Calculated properties

We ran r2SCAN on AuIn in Cmcm and found that its enthalpy of formation is -0.3 eV per atom. Experimentally, AuIn (phase not stated) has a formation enthalpy of -10.8 kcal/mol, or -0.234 eV/atom (298.15 K).

We ran r2SCAN on NbW2B6 in P6/mmm and found that its enthalpy of formation is -0.3 eV per atom.

We ran r2SCAN on Co4Y in I4/mmm, tetragonal and found that its theoretical density is 7.28 g cm⁻³, its formation energy with respect to competing phases is 57 meV per atom, its cohesive energy is 4.66 eV per atom and its density of states at the Fermi level is 0.66 per eV per atom.

When SnZnLi2 in Fm-3m, cubic is calculated with r2SCAN, the magnetic moment is 0.0 Bohr magnetons per atom.

When Ba2PoTe4 in C2/m, monoclinic is calculated with r2SCAN+rVV10, the enthalpy of formation is -1.1 eV per atom.

We ran r2SCAN on NbRuK2O6 in Imma, orthorhombic and found that its magnetic moment is 0.0 Bohr magnetons per atom.

When Cr2EuB6 in Immm, orthorhombic is calculated with PBE, the enthalpy of formation is -0.5 eV per atom.

When Ba3Ge2O4Te3 in R3m, rhombohedral is calculated with HSEsol, the calculated Eg^dir is 2.38 eV, the theoretical density is 5.45 g cm⁻³ and the formation energy with respect to competing phases is -14 meV per atom. In the lab, it shows a band gap of 2.08 eV (trigonal) and a density of 5.366 g/cm³ (trigonal, calculated from lattice parameters, X-ray).

When Hf2TeBr6 in C2/m, monoclinic is calculated with r2SCAN+rVV10, the theoretical density is 5.54 g cm⁻³, the formation energy with respect to competing phases is 31 meV per atom and the cohesive energy is 4.19 eV per atom.

We ran G0W0 with the Bethe-Salpeter equation (from r2SCAN) on K2O2 (dipotassium peroxide) in Immm, orthorhombic (remark: estimated for the indirect exciton, with the direct one at 3.51 eV) and found that its calculated Eg^opt (G0W0+BSE) is 3.32 eV.

We ran PBE on GaHf3C in Pm-3m, cubic and found that its theoretical density is 11.62 g cm⁻³, its cohesive energy is 6.41 eV per atom and its density of states at the Fermi level is 0.45 per eV per atom.

When SrI2 in Pnma is calculated with r2SCAN, the enthalpy of formation is -2.0 eV per atom. Experiment gives SrI2 (Pbca) a formation enthalpy of -135.5 kcal/mol (298 K).

When Nb2AuNa3O4 in R-3m, rhombohedral is calculated with r2SCAN, the magnetic moment is 0.0 Bohr magnetons per atom.

We ran r2SCAN+U on CrTl2LiCl6 in P-3m1, trigonal and found that its cell volume per atom is 25 Å³/atom.

When CrB-type YCo in Cmcm is calculated with r2SCAN, the magnetic moment is 0.0 Bohr magnetons per atom. When YCo (amorphous) is measured, the saturation moment per atom is 0.3 μB (film, 4.2 K).

We ran r2SCAN+rVV10 on InOI (indium oxide iodide) in Pmmn, orthorhombic (orbitals: I In O) and found that its O p contribution to the monolayer valence band maximum is 0.0 %, its monolayer CBM I(s) fraction is 2 %, its I p-orbital character of the CBM in the freestanding monolayer is 29 %, its monolayer CBM In(s) fraction is 52 %, its In p-orbital character of the CBM in the freestanding monolayer is 2 % and its monolayer CBM O(s) fraction is 13 %.

When BaCo2P2O8 in R-3, rhombohedral is calculated with r2SCAN, the theoretical density is 4.68 g cm⁻³, the formation energy with respect to competing phases is -24 meV per atom and the cohesive energy is 5.49 eV per atom.

We ran r2SCAN on Ir7ReHfSc in Amm2, orthorhombic and found that its cell volume per atom is 15 Å³/atom.

We ran HSE06 on SnI2F2 in P2/c, monoclinic and found that its calculated bandgap energy is 2.0 eV.

When WIrSi in Pnma is calculated with r2SCAN, the B0 is 290 GPa.

We ran the RPA on formation and cohesion (on PBEsol's orbitals) on ScPtAs in F-43m (remark: from grey As) and found that its formation energy in the random phase approximation is -1.16 eV per atom.

We ran r2SCAN on InPt2Er in P63/mmc, hexagonal and found that its theoretical density is 14.07 g cm⁻³, its formation energy with respect to competing phases is -24 meV per atom and its density of states at the Fermi level is 0.55 per eV per atom.

We ran derived from the RPA on formation and cohesion (on PBEsol's orbitals) on GaLi8Ge in R-3m, rhombohedral and found that its ΔEf per Li atom (RPA) is -0.31 eV.

We ran PBE on CoGd2BaO5 in Immm, orthorhombic and found that its calculated bandgap energy is 0.0 eV.